DFT results

Within PBEsol ΔSCF on r²SCAN geometries, In on Ga's site next to interstitial F in wurtzite GaN (space group P63mc) (charge -1, atom: N with 3 Ga at 1.87 to 1.99 Å, 1 In at 2.13 Å and 1 F at 2.33 Å, 2.1 Å from the defect) (remark: such values missed their lab check) is found to have an EB(N 1s) − EB(N 1s, perfect crystal) of -0.91 eV.

An N atom (in C8H25N4Sn; bonded to 2 C and Sn, and to Hf of the surface) of reacted Sn(NMe2)4 (turned into C8H25N4Sn (with H from the slab, on Hf and O)) on hydroxyl-terminated monoclinic HfO2 (-111) (terminal OH: 2.3 nm⁻², bridging OH: 2.3 nm⁻², H2O: 2.3 nm⁻²) (coverage 0.76 per nm²) was studied in HSE06 ΔSCF on r²SCAN+rVV10 geometries (remark: not checked against measurements; other products may be lower), where its N 1s core-level shift (CLS) referenced to N with 2 C and one Sn as bonded neighbors in the isolated Sn(NMe2)4 molecule equals -0.40 eV.

Within PBEsol ΔSCF on r²SCAN+rVV10 geometries, an N atom (bonded to 2 C and Hf; N-C 1.45 to 1.46 Å, N-Hf 2.09 Å) of intact adsorbed HfCp(NMe2)3 on F/a-SiO2 at 4.1 F atoms nm⁻² (coverage 0.69 per nm²) (remark: not checked against measurements; one small patch, and a learned potential made the glass; the surface is metastable, as it has a lower form) is found to have a core-level shift of N 1s, referenced to N bonded to 2 C and Hf in isolated HfCp(NMe2)3, mean of 3 such atoms of 0.41 eV.

Within r²SCAN ΔSCF on r²SCAN+rVV10 geometries, an N atom (bonded to C and W, and to Cu of the surface) of intact adsorbed W(NtBu)2(NMe2)2 on Cu(111) (clean surface) (coverage 0.67 per nm²) (remark: not checked against measurements) is found to have a core-level N 1s binding-energy shift (relative to N bonded to C and W in gaseous W(NtBu)2(NMe2)2, after adding the adsorbate-free surface's work function) of 0.36 eV, an initial-state part of the N 1s shift (relative to N bonded to C and W in gaseous W(NtBu)2(NMe2)2, after adding the adsorbate-free surface's work function) of 2.39 eV and a final-state (screening) part of the N 1s shift (relative to N bonded to C and W in gaseous W(NtBu)2(NMe2)2, after adding the adsorbate-free surface's work function) of -2.03 eV.

Within r²SCAN ΔSCF on HSE06 geometries, an N atom (bonded to 1 H at 1.02 Å and 2 Si at 1.77 to 1.79 Å; bonded to the added H; 0.4 Å into the Si from the interface) at interstitial H (charge +1; 0.4 Å into the amorphous Si3N4 from the interface) in a stack of Si3N4 on Si(001) (remark: atoms' shifts narrowly missed their lab check; one small model of the interface; a bond of the stack has broken; includes this model's interface dipole) is found to have a N 1s core-level shift with respect to the mean binding energy in the interior of a-Si3N4 without the defect of 0.74 eV.

Within PBEsol ΔSCF on r²SCAN geometries, the Sc_Al-Li_Al associate in w-AlN (charge -2, atom: N with 2 Al at 1.80 Å, 1 Sc at 1.96 Å and 1 Li at 2.05 Å, 2.0 Å from the defect) (remark: such values missed their lab check) is found to have an EB(N 1s) − EB(N 1s, perfect crystal) of -2.23 eV.

Within r²SCAN ΔSCF on HSE06 geometries, an N atom (bonded to 3 Si at 1.70 to 1.77 Å; 5.2 Å from the defect's centre; 4.0 Å into the amorphous Si3N4 from the interface at the metal face (0001) of Al0.25Ga0.75N) at an N vacancy (charge -1; 1.2 Å into the amorphous Si3N4 from the interface at the metal face (0001) of Al0.25Ga0.75N) in a stack of Al0.25Ga0.75N/Si3N4 heterostructure formed on the polar surfaces of Al0.25Ga0.75N (remark: atoms' shifts narrowly missed their lab check; one small model of the interface) is found to have a ΔBE (N 1s, same atom, with defect minus without) of -0.31 eV.

An N atom (bonded to 2 C and Si, and to Al of the surface; one of 2 alike) of intact adsorbed SiH2(NEt2)2 on clean (0001)-oriented α-Al2O3 surface (coverage 0.73 per nm²) was studied in PBEsol ΔSCF on r²SCAN+rVV10 geometries (remark: not checked against measurements; partly dissociated, with a bond stretched by over 18%), where its N 1s binding energy shift with respect to N bonded to 2 C and Si in vapour-phase SiH2(NEt2)2 equals -0.12 eV.

Within r²SCAN ΔSCF on r²SCAN+rVV10 geometries, an N atom (bonded to 2 C and Ti, and to Mo of the surface; one of 2 alike) of intact adsorbed Ti(NMe2)4 on Mo(110)-(2×1) with 0.5 ML of O in threefold hollow sites (coverage 0.89 per nm²) (remark: not checked against measurements; at best metastable, as a reacted form is lower) is found to have a N 1s BE shift vs. N bonded to 2 C and Ti in Ti(NMe2)4(g) (adsorbate-free surface WF added) of 0.07 eV, an initial-state part of the N 1s shift (relative to N bonded to 2 C and Ti in gaseous Ti(NMe2)4, after adding the adsorbate-free surface's work function) of 2.30 eV and a final-state (screening) part of the N 1s shift (relative to N bonded to 2 C and Ti in gaseous Ti(NMe2)4, after adding the adsorbate-free surface's work function) of -2.23 eV.

An N atom (bonded to 2 C and Si; one of 2 alike) of intact adsorbed SiH2(NMe2)2 on Ir(111)-(2×2) with 0.25 ML of O in fcc sites (coverage 0.98 per nm²) was studied in r²SCAN ΔSCF on r²SCAN+rVV10 geometries (remark: not checked against measurements; at best metastable, as a reacted form is lower), where its core-level N 1s binding-energy shift (relative to N bonded to 2 C and Si in gaseous SiH2(NMe2)2, after adding the adsorbate-free surface's work function) equals 0.19 eV, its initial-state part of the N 1s shift (relative to N bonded to 2 C and Si in gaseous SiH2(NMe2)2, after adding the adsorbate-free surface's work function) equals 2.15 eV and its final-state (screening) part of the N 1s shift (relative to N bonded to 2 C and Si in gaseous SiH2(NMe2)2, after adding the adsorbate-free surface's work function) equals -1.96 eV.

Within r²SCAN ΔSCF, the Hf_Si-Hf_Si associate in β-Si3N4 (charge -2, atom: N with 1 Si at 1.63 Å and 2 Hf at 1.99 to 2.00 Å, 2.0 Å from the defect) (remark: such values missed their lab check) is found to have a N 1s XPS chemical shift vs. the equivalent site in the defect-free crystal of -2.96 eV, a ΔEB(N 1s) relative to the perfect-crystal N site average of -2.86 eV, an initial-state N 1s binding-energy shift with respect to the corresponding site in the pristine crystal of -2.46 eV and a core-hole screening component of the nitrogen 1s XPS chemical shift vs. the same crystallographic site in the defect-free crystal of -0.50 eV.